DFT results

- CsNaC8Bi4Se2 (C2/m): r²SCAN+rVV10 formation energy -0.23 eV/atom
- lead ruthenium oxide Pb3Ru4O13 (No. 51): r²SCAN formation energy -1.21 eV/atom
- B5CK (No. 144): r²SCAN formation energy -0.17 eV/atom
- sodium germanide (NaGe) (No. 88): r²SCAN formation energy -0.15 eV/atom
- Sc4C2SbHF (No. 186): r²SCAN formation energy -1.32 eV/atom
- wurtzite-derived Mg2N3Sb: r²SCAN formation energy -0.53 eV/atom
- Li3TlF6 (P21/c): r²SCAN+rVV10 formation energy -2.69 eV/atom
- zinc aluminum oxide Zn13AlO14 (No. 143): r²SCAN formation energy -1.73 eV/atom